Simulation summary

With r2SCAN+rVV10, we obtain for the thulium copper zinc sulfide TmCuZnS₃ (space group P1̄, #2) a formation energy of -1.29 eV/atom.
With HSE, we obtain for the thallium copper oxide TlCuO (space group P4₁, #76) a formation energy of -0.49 eV/atom.
With r2SCAN+rVV10, we obtain for the magnesium bismuth nitride Mg₃BiN (space group P6₃/mmc, #194) a formation energy of -0.54 eV/atom.
Calculations on the sodium nickel oxide Na₅NiO₄ (space group Pbca, #61) with r2SCAN+U yield a formation energy of -1.40 eV/atom.
With r2SCAN+U, we obtain for MoSb₂O₆ (space group Fmm2, #42) a formation energy of -1.69 eV/atom.
Calculations on Be₂(BO₃)(OH)·H₂O (space group P1, #1) with r2SCAN+rVV10 yield a formation energy of -2.16 eV/atom.
With r²SCAN, we obtain for the rubidium gold bromide Rb₄Au₃Br (space group Cmcm, #63) a formation energy of -0.73 eV/atom.
With r2SCAN+D4, we obtain for TiO(SeO₃) (space group C2/m, #12) a formation energy of -2.08 eV/atom.
With r²SCAN, we obtain for Ti₂N₂F (space group I4/mmm, #139) a formation energy of -2.33 eV/atom.
With r²SCAN, we obtain for VB2 (space group I41/amd) a formation energy of -0.76 eV/atom. Measurements on VB2 (P6/mmm) find a formation enthalpy of -48.7 kcal/mol (298 K).
Calculations on the potassium cobalt oxide KCoO₂ (space group P2₁/c, #14) with r2SCAN+U+rVV10 yield a formation energy of -1.36 eV/atom.
Calculations on the chromium fluoride CrF₂ (space group Pbcn, #60) with r2SCAN+U yield a formation energy of -2.69 eV/atom. As measured, CrF2 (P21/c) has a formation enthalpy of -181 kcal/mol (single crystal, 298 K).